Computed values

Ca2P in R-3m, #166 by r2SCAN (remark: doubtful: it includes the strain energy of another functional's geometry) → formation energy -1.0 eV/atom
Mo2MgCdO8 in P2, #3 by PBE → volume 12 Å³/atom
GeSb2SeTe3 in R3m, sheet, 2 layers by rev-vdW-DF2 → mean distance to the nearest neighbour 2.935 Å, height between the outermost atoms 24.68 Å, mean spacing of the layers 13.69 Å
NiPtSi2 in Pmc21, #26 by PBE (remark: doubtful: it includes the strain energy of another functional's geometry) → formation energy -0.6 eV/atom